First-principles data

formula, space group, theory, result
Pd2SiZn, Cmcm, r2SCAN meta-GGA, electric field gradient V_zz at Pd -1.93 ×10²¹ V/m²; EFG asymmetry parameter η at the Pd site 0.15; absolute value of eQV_zz/h at the palladium nucleus 30.8 MHz; highest Pd NQR frequency 9.19 MHz; electric field gradient V_zz at Zn 1.85 ×10²¹ V/m²; EFG asymmetry parameter η at the Zn site 0.94
LuCu6O8I, Fm-3m, r2SCAN meta-GGA, electric field gradient V_zz at O -11.0 ×10²¹ V/m²; EFG asymmetry parameter η at the O site 0.00; absolute value of eQV_zz/h at the oxygen nucleus 6.81 MHz; highest O NQR frequency 2.04 MHz